First-principles data

## tetragonal U2SbN2 (space group No. 139)
r²SCAN results
remark: doubtful: it includes the strain energy of another functional's geometry
formation enthalpy: -1.52 eV per atom

## monoclinic Hf2Fe7 (space group No. 12), neutral interstitial O, supercell of 36 atoms, under hafnium-rich conditions
vdW-DF-cx results
remark: doubtful: it includes the strain energy of another functional's geometry
formation energy E_f: -3.41 eV

## monoclinic YGaCl4 (space group No. 12)
rVV10 results
Hill-averaged shear modulus GH: 8.00 GPa
Hill-averaged Young's modulus: 20.82 GPa
Poisson's ratio (Voigt–Reuss–Hill average): 0.301

## tetragonal Y4Zn4AlPb (space group No. 83)
HSE06 results
remark: doubtful: it includes the strain energy of another functional's geometry
ΔH_mix relative to Y2Zn2Pb (P4/mbm) and Y2Zn2Al (P4/mbm): -15.33 meV atom⁻¹

## monoclinic Cd3Zn3S2Se4 (space group No. 6), neutral interstitial H, 24-atom supercell, referenced to the pure elements
HSE06 results
remark: doubtful: it includes the strain energy of another functional's geometry
formation energy E_f: 2.60 eV

## tetragonal Zn2SnSiN4 (space group No. 82), neutral missing Sn atom, 40-atom supercell, referenced to the pure elements
PET-OMat-S+D3(BJ) (machine-learned potential) results
formation energy E_f: 7.39 eV

## (100)-oriented tetragonal In2GaP2Sb surface (space group No. 119), film 4.2 angstroms in thickness
HSE06 results
ionisation energy: 4.89 eV

## (100)-oriented tetragonal EuC2 surface (space group No. 139), film 5.7 angstroms in thickness
HSE06 results
workfunction: 3.26 eV

## trigonal MgCdZn4S6 (space group No. 156), neutral Mg antisite on the Zn site (site 3 of 4), 36-atom supercell, referenced to the pure elements
r2SCAN+D3(BJ) results
remark: doubtful: it includes the strain energy of another functional's geometry
formation energy E_f: -1.40 eV

## MgCd2STe2 (space group Imm2), (010) surface, 19.9 Å film
HISS results
ionisation energy: 6.28 eV

## hexagonal Mn3Ni (space group No. 194)
PET-OMat-S (machine-learned potential) results
formation enthalpy: -0.08 eV per atom

## chalcopyrite CuBS2, Te replacing B, 1-in-8 replacement
r2SCAN+rVV10 results
substitutional energy: 4.20 eV

## monoclinic Y3Ni8Ag (space group No. 8), neutral Y antisite on the Ni site (site 2 of 4), supercell of 36 atoms
PBEsol results
remark: doubtful: it relaxed to a cell whose proportions differ from the given one's by over 8%
electronic density of states near the Fermi level (within about 0.4 eV): 0.765 states/eV per atom

## tetragonal Pd5SnSe (space group No. 123), neutral Sn antisite on the Pd site (11-fold site), 28-atom supercell, referenced to the pure elements
HSE06 results
remark: doubtful: it includes the strain energy of another functional's geometry
formation energy E_f: 1.12 eV

## (110)-oriented cubic ScZrNi2 surface (space group No. 225), film 4.5 angstroms in thickness
r²SCAN results
workfunction: 3.42 eV

## tetragonal Pt2Pd9Cu (space group No. 123)
LDA results
electronic density of states near the Fermi level (within about 0.4 eV): 1.527 states/eV per atom